Q: What does transition-state theory with Eckart tunneling on PBE0-D3(BJ)//ωB97X-D3(BJ) give for the gas-phase abstraction pathway from TaF5 + SiCl3 to TaF4 + SiCl3F (remark: not checked against measurements; a lower saddle may exist; strong spin-orbit coupling is left out)?
A: The common logarithm of the high-pressure limiting rate coefficient in cm³ molecule⁻¹ s⁻¹ at 100 °C is -17.1, the common logarithm of the high-pressure limiting rate coefficient in cm³ molecule⁻¹ s⁻¹ at 200 °C is -16.7, the common logarithm of the high-pressure limiting rate coefficient in cm³ molecule⁻¹ s⁻¹ at 300 °C is -16.4 and the common logarithm of the high-pressure limiting rate coefficient in cm³ molecule⁻¹ s⁻¹ at 400 °C is -16.2.

Q: What does transition-state theory with Eckart tunneling on ωB97M-V//ωB97X-D3(BJ) give for the gas-phase protolysis Pt(MeCp)(CH3)3 + HCl → Pt(MeCp)(CH3)2Cl + CH4 (remark: this method missed its lab check on rates)?
A: The common logarithm of the high-pressure limiting rate coefficient in cm³ molecule⁻¹ s⁻¹ at 100 °C is -29.7, the common logarithm of the high-pressure limiting rate coefficient in cm³ molecule⁻¹ s⁻¹ at 200 °C is -26.4, the common logarithm of the high-pressure limiting rate coefficient in cm³ molecule⁻¹ s⁻¹ at 300 °C is -24.2 and the common logarithm of the high-pressure limiting rate coefficient in cm³ molecule⁻¹ s⁻¹ at 400 °C is -22.6.

Task: estimate the transition-state theory with Eckart tunneling on ωB97M-V//ωB97X-D3(BJ) result for the insertion channel of the gas-phase SiF2 + TiI4 reaction leading to Ti(SiF2I)I3 (remark: this method missed its lab check on rates; overstated, as the saddle lies below the reactants; may be far slower at low pressure).
Answer: common logarithm of the high-pressure limiting rate coefficient in cm³ molecule⁻¹ s⁻¹ at 100 °C -13.4, common logarithm of the high-pressure limiting rate coefficient in cm³ molecule⁻¹ s⁻¹ at 200 °C -13.5, common logarithm of the high-pressure limiting rate coefficient in cm³ molecule⁻¹ s⁻¹ at 300 °C -13.6 and common logarithm of the high-pressure limiting rate coefficient in cm³ molecule⁻¹ s⁻¹ at 400 °C -13.6

Task: estimate the transition-state theory with Eckart tunneling on ωB97M-V//ωB97X-D3(BJ) result for the gas-phase reaction WF6 + HOSiH2OSiH2OH → W(OSiH2OSiH2OH)F5 + HF (second reactant: a molecular model of a pair of neighbouring silanols; surface modeled: silica) (remark: not checked against measurements; a proton relay through the neighboring OH wasn't searched, and can be far lower).
Answer: common logarithm of the high-pressure limiting rate coefficient in cm³ molecule⁻¹ s⁻¹ at 100 °C -22.7, common logarithm of the high-pressure limiting rate coefficient in cm³ molecule⁻¹ s⁻¹ at 200 °C -21.2, common logarithm of the high-pressure limiting rate coefficient in cm³ molecule⁻¹ s⁻¹ at 300 °C -20.2 and common logarithm of the high-pressure limiting rate coefficient in cm³ molecule⁻¹ s⁻¹ at 400 °C -19.5

Task: estimate the transition-state theory with Eckart tunneling on r²SCAN-D4//ωB97X-D3(BJ) result for the gas-phase reaction SiCl(CH3)3 + Si(O)(OSiH3)3 → SiCl(CH2)(CH3)2 + Si(OH)(OSiH3)3 (second reactant: a molecular model of a non-bridging oxygen, which is an Si-O radical; surface modeled: silica) (remark: not checked against measurements; overstated, as the saddle lies below the reactants).
Answer: common logarithm of the high-pressure limiting rate coefficient in cm³ molecule⁻¹ s⁻¹ at 100 °C -12.4, common logarithm of the high-pressure limiting rate coefficient in cm³ molecule⁻¹ s⁻¹ at 200 °C -13.3, common logarithm of the high-pressure limiting rate coefficient in cm³ molecule⁻¹ s⁻¹ at 300 °C -13.9 and common logarithm of the high-pressure limiting rate coefficient in cm³ molecule⁻¹ s⁻¹ at 400 °C -14.2

Task: estimate the transition-state theory with Eckart tunneling on CCSD(T)//ωB97X-D3(BJ) result for the gas-phase ligand exchange Al(CH3)2Cl + SiCl4 → Al(CH3)Cl2 + SiCl3CH3 (remark: not checked against measurements).
Answer: common logarithm of the high-pressure limiting rate coefficient in cm³ molecule⁻¹ s⁻¹ at 100 °C -29.4, common logarithm of the high-pressure limiting rate coefficient in cm³ molecule⁻¹ s⁻¹ at 200 °C -26.5, common logarithm of the high-pressure limiting rate coefficient in cm³ molecule⁻¹ s⁻¹ at 300 °C -24.5 and common logarithm of the high-pressure limiting rate coefficient in cm³ molecule⁻¹ s⁻¹ at 400 °C -23.1

Q: What does transition-state theory with Eckart tunneling on CCSD(T)//ωB97X-D3(BJ) give for the gas-phase silylation reaction SiH3N(CH3)2 + SiH2Cl2 → SiH3SiHCl2 + HN(CH3)2 (remark: not checked against measurements)?
A: The common logarithm of the high-pressure limiting rate coefficient in cm³ molecule⁻¹ s⁻¹ at 100 °C is -35.2, the common logarithm of the high-pressure limiting rate coefficient in cm³ molecule⁻¹ s⁻¹ at 200 °C is -30.9, the common logarithm of the high-pressure limiting rate coefficient in cm³ molecule⁻¹ s⁻¹ at 300 °C is -28.1 and the common logarithm of the high-pressure limiting rate coefficient in cm³ molecule⁻¹ s⁻¹ at 400 °C is -26.1.

Task: estimate the transition-state theory with Eckart tunneling on PBE0-D3(BJ)//ωB97X-D3(BJ) result for WF6 + SiH(CH3)3 → WHF5 + SiF(CH3)3 (gas-phase ligand exchange) (remark: not checked against measurements; part of the path wasn't followed, so the barrier may be higher).
Answer: common logarithm of the high-pressure limiting rate coefficient in cm³ molecule⁻¹ s⁻¹ at 100 °C -25.6, common logarithm of the high-pressure limiting rate coefficient in cm³ molecule⁻¹ s⁻¹ at 200 °C -23.2, common logarithm of the high-pressure limiting rate coefficient in cm³ molecule⁻¹ s⁻¹ at 300 °C -21.7 and common logarithm of the high-pressure limiting rate coefficient in cm³ molecule⁻¹ s⁻¹ at 400 °C -20.5

Task: estimate the transition-state theory with Eckart tunneling on PW6B95-D3(BJ)//ωB97X-D3(BJ) result for Rh(CH2CHCH2)(CO)2 + AlCl3 → RhCl(CO)2 + Al(CH2CHCH2)Cl2 (gas-phase ligand exchange) (remark: not checked against measurements; in ωB97M-V at 300 °C it's limited by the products' separation, so only an upper bound; overstated, as the saddle lies below the reactants).
Answer: common logarithm of the high-pressure limiting rate coefficient in cm³ molecule⁻¹ s⁻¹ at 100 °C -30.3, common logarithm of the high-pressure limiting rate coefficient in cm³ molecule⁻¹ s⁻¹ at 200 °C -25.5, common logarithm of the high-pressure limiting rate coefficient in cm³ molecule⁻¹ s⁻¹ at 300 °C -22.4 and common logarithm of the high-pressure limiting rate coefficient in cm³ molecule⁻¹ s⁻¹ at 400 °C -20.2

Q: What does transition-state theory with Eckart tunneling on PW6B95-D3(BJ)//ωB97X-D3(BJ) give for the gas-phase reaction HfCl4 + SiF(OH)(OSiH3)2 → Hf(OSiF(OSiH3)2)Cl3 + HCl (second reactant: a molecular model of a silanol beside a fluoride; surface modeled: silica) (remark: not checked against measurements; another of the model's groups binds in the highest saddle, which may lie too low; overstated, as the saddle lies below the reactants)?
A: The common logarithm of the high-pressure limiting rate coefficient in cm³ molecule⁻¹ s⁻¹ at 100 °C is -15.3, the common logarithm of the high-pressure limiting rate coefficient in cm³ molecule⁻¹ s⁻¹ at 200 °C is -15.6, the common logarithm of the high-pressure limiting rate coefficient in cm³ molecule⁻¹ s⁻¹ at 300 °C is -15.7 and the common logarithm of the high-pressure limiting rate coefficient in cm³ molecule⁻¹ s⁻¹ at 400 °C is -15.8.

Task: estimate the transition-state theory with Eckart tunneling on PBE0-D3(BJ)//ωB97X-D3(BJ) result for RhH(acac)(NH2) formation from Rh(acac) and NH3 via gas-phase oxidative addition (acac: acetylacetonate) (remark: the same calculation in ωB97M-V missed its lab check on rates; a ground state's spin is unsure; needs a change of spin, so may be far slower; may be far slower at low pressure).
Answer: log10 of the HPL rate coefficient (cm³ molecule⁻¹ s⁻¹) on the singlet PES at 100 °C -13.1, log10 of the HPL rate coefficient (cm³ molecule⁻¹ s⁻¹) on the singlet PES at 200 °C -13.3, log10 of the HPL rate coefficient (cm³ molecule⁻¹ s⁻¹) on the singlet PES at 300 °C -13.3 and log10 of the HPL rate coefficient (cm³ molecule⁻¹ s⁻¹) on the singlet PES at 400 °C -13.4

Q: What does transition-state theory with Eckart tunneling on PW6B95-D3(BJ)//ωB97X-D3(BJ) give for SiHCl3 + SiH(CH3)3 → SiH2Cl2 + SiCl(CH3)3 (gas-phase ligand exchange) (remark: not checked against measurements)?
A: The common logarithm of the high-pressure limiting rate coefficient in cm³ molecule⁻¹ s⁻¹ at 100 °C is -35.3, the common logarithm of the high-pressure limiting rate coefficient in cm³ molecule⁻¹ s⁻¹ at 200 °C is -31.0, the common logarithm of the high-pressure limiting rate coefficient in cm³ molecule⁻¹ s⁻¹ at 300 °C is -28.1 and the common logarithm of the high-pressure limiting rate coefficient in cm³ molecule⁻¹ s⁻¹ at 400 °C is -26.1.